## CaPdAgSi2, (100) film, about 10 Å thick
HSE results
near-Fermi-level density of states (DOS, window half-width ≈ 0.2 eV): 0.401 states/eV per atom